First-principles data

harmonic transition-state theory on r²SCAN+rVV10//rev-vdW-DF2 run on dissociation of adsorbed CH3N into adsorbed CH2N and H on Ru(10-15) (remark: the same calculation in rev-vdW-DF2 missed its lab check on barriers) finished: log10 of the forward rate constant in s⁻¹ (200 °C) = 8.1, log10 of the forward rate constant in s⁻¹ (300 °C) = 8.9, log10 of the forward rate constant in s⁻¹ (400 °C) = 9.5, log10 of the backward rate constant in s⁻¹ (300 °C, per site at unit coverages) = 4.3
harmonic transition-state theory on RPBE//rev-vdW-DF2 run on dissociation of adsorbed CH3CH(CH3)OH into adsorbed CH3CH(CH3)O and H on Mo(110) finished: log10 of the forward rate constant in s⁻¹ (200 °C) = 10.8, log10 of the forward rate constant in s⁻¹ (300 °C) = 11.2, log10 of the forward rate constant in s⁻¹ (400 °C) = 11.5, log10 of the backward rate constant in s⁻¹ (300 °C, per site at unit coverages) = -1.2, log10 of the reaction probability per collision from the gas (300 °C) = -5.0